Simulation summary

At the HSE06 on r2SCAN geometries level, an O atom (neighbours In at 2.17 Å (which has 6 O), In at 2.18 Å (4 O), In at 2.21 Å (6 O), In at 2.25 Å (5 O); 2.41 Å from the defect) at an O vacancy (charge 0; the missing O was bonded to 4 In; nearest metals In at 1.9 Å, In at 1.9 Å, In at 2.3 Å, In at 2.4 Å and In at 3.8 Å) in amorphous In-Zn oxide (In:Zn = 5:1) (remark: such values missed their lab check; a learned potential made the glass; it may ionize in a larger cell) shows a NQCC C_Q for ¹⁷O of 1.78 MHz and a ηQ of 0.58.

At the rev-vdW-DF2 level, SiH3N(CH3)2* → SiH2N(CH3)2* + H* on CoSi2(111), Si-terminated, 3.4 acac nm⁻² precoverage (1.49 nm² cell, acac: acetylacetonate) (remark: this method missed its lab check on clean surfaces' barriers; the surface itself rearranges; the layer rearranges into a lower form than its reference; an adsorbed state may be short-lived; it may split as it lands; the layer has a lower arrangement that the search missed; counts from the reactant's rearranged layer; the top may be too high, as its layer is in a higher form than the reactant's) shows a forward barrier Ea,fwd, referenced to the adsorbed reactant of 1.12 eV.

According to r2SCAN with semicore states, an O atom (bonded to 1 In and 2 Ga at 1.81 to 2.12 Å) in amorphous 1:4:1 indium-gallium-zinc oxide (defect-free, quenched sample 8) (remark: such values missed their lab check; a learned potential made the glass) has a NQCC C_Q for ¹⁷O of 5.25 MHz.

According to PBEsol on r2SCAN geometries, substitutional Ta on the Al site in Al3 Ni2 (space group P-3m1) (the lowest of the inequivalent sites) (remark: not checked against measurements) has a solution energy of Ta relative to bulk Ta and bulk Al of 1.59 eV.

At the r2SCAN-D4/SMD//B3LYP-D4 level, Ge–O bond cleavage in Ge(GeH3)3–OH (germanium cluster model) by H3PO4 in aqueous solution (3 further explicit waters, etchant at 1 mol/L, associative path) (remark: this method missed its lab check; rough, as its top isn't a saddle) shows a lg(k/s⁻¹) per bond from Eyring theory at 25 °C and c(etchant) = 1 mol/L of 3.7.

According to RPBE//rev-vdW-DF2, the reaction Al(CH3CH(CH2)CH3)(N(CH3)2)* → Al(N(CH3)2)* + CH3CH(CH2)CH3* on Al-terminated D023-ZrAl3(110) (remark: this method puts whole depositions too far uphill) has a ΔE_rxn (species adsorbed separately) of 0.48 eV.

At the DFT (r2SCAN) level, substitutional vanadium on the Si site adjacent to interstitial F in 4H-SiC (space group P6_3mc) (4H polytype, charge 0, on the Si site with 4 C at 1.89 to 1.90 Å, atom: V with 1 F at 1.90 Å and 4 C at 1.94 to 1.99 Å, part of the defect) shows a net Bader charge on V in the ground state of 1.69 e.

According to r2SCAN with semicore states, a Zn atom (bonded to 4 O at 1.93 to 2.11 Å) in amorphous 3:2:1 indium-gallium-zinc oxide (defect-free, quenched sample 3) (remark: such values missed their lab check; a learned potential made the glass) has a ⁶⁷Zn quadrupolar coupling constant C_Q of 21.3 MHz.

According to optB88-vdW//rev-vdW-DF2, the reaction Pt(CH3)F5* + H* → PtF5* + CH4* on Pt(111) (remark: the same calculation in rev-vdW-DF2 missed its lab check; the saddle is only one stage's, and another may be higher; DFT didn't follow the whole path) has a barrier height from the separately adsorbed reactants of 1.79 eV.

According to PBEsol on HSE06 geometries, S on Ge's site next to a vacancy of Ge in diamond-cubic Ge (space group Fd-3m) (at the measured lattice, charge -1, spin 1/2, about Cs symmetry, nucleus: Ge with 4 Ge at 2.45 to 2.49 Å, 4.33 Å from the atom with the most spin, mean of 2 alike) (remark: probably depends on the cell's size; sensitive to the k-mesh) has a Voronoi spin population of the atom of 0.031 electrons.

At the r2SCAN+rVV10 level, a Si atom (bonded to 3 H and N; one of 3 alike) of intact adsorbed trisilylamine on pristine (0001) facet of β-phase Si3N4 (coverage 0.67 per nm²) (remark: the surface is metastable, as it has a lower form; at best metastable, as a reacted form is lower) shows a shortest Si–H bond length of 1.47 Å, a maximum Si–H bond length of 1.54 Å, a silicon–nitrogen bond length of 1.73 Å and a vertical offset Δz from the highest non-H atom of the pre-adsorption surface of 1.9 Å.

At the hybrid DFT (HSE06) level, an O vacancy with added H and NH2 near the interface of SiO2 on Si(001) (model 2) (0.8 Å into the Si from interface 1) (remark: one site in one model) shows a total spin magnetic moment (q = +1) of 1 μ_B and a maximum Hirshfeld spin moment on a single atom (Si), charge state +1 of 0.40 μ_B.

At the r2SCAN+rVV10 level, Zn_6 cluster adsorbed on Cu(111) (unreacted with the surface) (remark: this method missed its lab check; a larger cell may hold a lower, longer shape) shows a flat-lying to heaped or upright conversion energy of 0.07 eV.

According to PBEsol on HSE06 geometries, the Ca–W complex (Ca_{Hf}–W_{Hf}) in monoclinic HfO2 (charge -1, spin 1/2, about C1 symmetry, nucleus: Hf with 7 O at 2.04 to 2.23 Å, 3.41 Å from the atom with the most spin) has a Voronoi spin population of the atom of 0.009 electrons.

According to PBEsol on HSE06 geometries, the Mg–vacancy complex (Mg_{Ga}–V_{P}) in Ga1 P1 (charge -3, spin 1/2, about Cs symmetry, nucleus: Ga with 3 P at 2.42 to 2.51 Å and 1 Mg at 2.95 Å, with the most spin, mean of 2 alike) has a Voronoi spin population of the atom of 0.183 electrons.

At the HSE06 on r2SCAN+rVV10 geometries level, polar orthorhombic (Pca21) ZrO2 with Ti on 12.5% of the cation sites ((111) film at +2% biaxial strain, one quasi-random Zr28Ti4O64 cell, uniform polarization reversal with the polar and spacer layers swapping roles) (remark: not checked against measurements; the polar phase is strongly distorted; the band's highest image may be no saddle) shows an energy barrier to polarisation reversal, ΔEb of 13.6 meV per formula unit.

At the DFT (r2SCAN) level, a Ga atom (bonded to 4 O; to 5 O without the defect; 2.96 Å from the defect) at an O vacancy holding two H (charge +2; as one H on metal and a hydroxyl; the missing O was bonded to 2 Ga and 1 Zn; nearest metals Ga at 1.5 Å, Zn at 2.4 Å, Ga at 2.5 Å, Zn at 3.1 Å and Zn at 3.3 Å) in amorphous Ga-Zn oxide (Ga:Zn = 1:1) (remark: such values missed their lab check; a learned potential made the glass) shows a ⁷¹Ga C_Q of -28.4 MHz and a ηQ of 0.48.

According to LDA + Kubo-Greenwood on PBEsol geometries, Ni randomly substituted for Al in Al1 Ni3 (space group Pm-3m) (12.0 per 100 lattice sites, or 48% of the Al sites, begun with parallel moments, atoms at rest, averaged over directions, two spin channels in parallel) (remark: spin mixing could raise it; spin-orbit coupling, which is left out, would probably raise it; any ferromagnetism of this host is weak, and may not be real) has a residual electrical resistivity of 27.8 μΩ·cm and a ratio of residual resistivity ρ0 to defect content of 2.3 μΩ cm per % of sites.

At the r2SCAN+rVV10 level, the reaction Se-Se + CH3OH → Se-OCH3 + H-Se of one molecule with one Se-Se bond in amorphous GeSe2 (at one 2.35 Å bond picked as typical, with the attacked Se bonded to 1 Se and 1 Ge, and the leaving Se to 1 Se and 1 Ge at an angle of 100° to the bond, with the molecule beside it, before it reacts) (remark: a learned potential made the glass) shows a distance d between the Se at the site of attack and the leaving Se of 2.35 Å, a distance between the attacked Se and the O of the molecule of 4.20 Å, an O(molecule)–H(transferred) distance of 0.98 Å and a d(Se_leaving–H_transferred) of 3.90 Å.

According to hybrid DFT (HSE06), Nb on Zr's site next to a vacancy of O in monoclinic ZrO2 (space group P21/c) (charge -2, spin 1/2, on the O site with 4 Zr at a mean 2.21 Å, about C1 symmetry, nucleus: O with 2 Zr at 2.02 to 2.04 Å and 1 Nb at 2.07 Å, 2.07 Å from the atom with the most spin) (remark: the sign means little, as η is near 1) has a ¹⁷O quadrupole coupling constant of 0.89 MHz and a quadrupolar asymmetry parameter ηQ of 0.98.

According to r2SCAN+rVV10, a surface O atom (bonded to H and Sn, and to Zn of the adsorbate; 0.1 Å above the adsorbate-free surface's top heavy atom; one of 2 alike) beside the adsorbed product of the step O-H* + O-ZnEt* → (O)2Zn* + C2H6 (earlier: ZnEt2 binds at O-H and loses Et as C2H6) on SnO2(110) (rutile), hydroxylated, with 4.7 terminal OH/nm² and 4.7 bridging OH/nm² (coverage 0.78 per nm²) (remark: the product may have lower forms) has an oxygen–hydrogen bond length of 0.97 Å, an oxygen–tin bond length of 2.08 Å and an O(surface)-Zn(adsorbate) bond distance of 2.02 Å.

According to HISS + one-dimensional multiphonon theory with HSE06 coupling, substitutional Ni on the Ti site in anatase TiO2 (net spin 1 μB at charge -1 and 2 μB at charge -2) (remark: a lower electronic state was found; the host also self-traps holes; from an extrapolated curve; other routes probably dominate; such values missed their lab check badly, and real capture can be far faster) has a direct NMP hole capture cross section, 300 K, charge state -2 of 1.7e-17 cm².

According to rev-vdW-DF2, the reaction CN* → C* + N* on Ir(111) precovered with 5.8 N per nm² (1.03 nm² cell) (remark: this method missed its lab check on clean surfaces' barriers; the barrier may be too high, as the path starts above the reactants' lowest state) has a forward barrier Ea,fwd, referenced to the adsorbed reactant of 2.72 eV, a reverse activation energy relative to the separately adsorbed products of 1.56 eV and a TS energy shift, covered minus clean surface, gas-referenced of 1.53 eV.

According to PBEsol on r2SCAN geometries, dissolved Be in ZrSi2 (space group Cmcm) (rich limits set by the pure elements or spontaneous vacancies, ignoring other compounds) (remark: not checked against measurements) has an equilibrium activation energy for diffusion by the interstitial mechanism, relative to its most stable site (Zr-rich limit) of 4.07 eV and an equilibrium activation energy for diffusion by the interstitial mechanism, relative to its most stable site (Si-rich limit) of 2.93 eV.